Simulation summary

H interstitial in amorphous In-Ga-O (In:Ga = 1:2), sample #3 (180 atoms), Fermi level at the CBM, relative to ½H2
functional: HISS
remark: a learned potential made the glass; the activation energy is too high, to judge by measurements
lowest formation energy plus long-range migration barrier (charge +1): 0.85 eV

oxygen vacancy in amorphous mixed In–Ga oxide, metal ratio In:Ga = 1:1, sample #4 (180 atoms), Fermi level at the CBM, relative to ½O2
functional: DFT-HSE06
remark: a learned potential made the glass; not checked against measurements; corrected for the glass's own relaxation
lowest formation energy plus long-range migration barrier (charge +2): 3.63 eV

missing oxygen atom in a low-density amorphous InGaZnO4 network of 5.53 g/cm³, sample #3 (168 atoms), Fermi level at the CBM, relative to ½O2
functional: DFT-HSE06
remark: a learned potential made the glass; not checked against measurements; corrected for the glass's own relaxation
lowest formation energy plus long-range migration barrier (charge +2): 3.71 eV

H interstitial in 10:1:1 (In:Ga:Zn) amorphous In-Ga-Zn oxide, sample #1 (177 atoms), Fermi level at the CBM, relative to ½H2
functional: DD-PBE0
remark: a learned potential made the glass; the activation energy is too high, to judge by measurements; the highest saddle's energy is only estimated
lowest formation energy plus long-range migration barrier (charge +1): 0.16 eV

H interstitial in amorphous Ga-Zn-O (Ga:Zn = 1:2), mean over samples, EF = Ec, versus ½H2
functional: DD-PBE0
remark: a learned potential made the glass; the activation energy is too high, to judge by measurements
lowest formation energy plus long-range migration barrier (charge +1): 1.22 eV

an O vacancy in amorphous In-Ga-Zn oxide (In:Ga:Zn = 4:1:1), 174-atom sample no. 3, Fermi level at the conduction band minimum, against ½O2
functional: DFT-HSE06
remark: a learned potential made the glass; not checked against measurements
lowest formation energy plus long-range migration barrier (charge +2): 2.99 eV

H interstitial in 1:3:6 (In:Ga:Zn) amorphous In-Ga-Zn oxide, mean over samples, EF = Ec, versus ½H2
functional: DFT-HSE06
remark: a learned potential made the glass; the activation energy is too high, to judge by measurements
lowest formation energy plus long-range migration barrier (charge +1): 0.48 eV